Computed values

Crystal, Symmetry, System, Functional, Remark, Result
IrAl, Pm-3m, interstitial Cl, LAK + defect scattering theory, not checked against measurements; may not be converged with the cell's size; spin-orbit coupling would change it, "residual resistivity increase per at.% of defects, dilute limit 37.7 μΩ cm per at.%"
orthorhombic Si2Ti, "Fddd, orthorhombic", "Sn incorporated on the Ti sublattice (SnTi), with a the shortest axis and c the longest", RPBE + defect scattering theory, not checked against measurements, "Δρ_0,avg/c in the dilute limit 36.0 μΩ cm per at.%"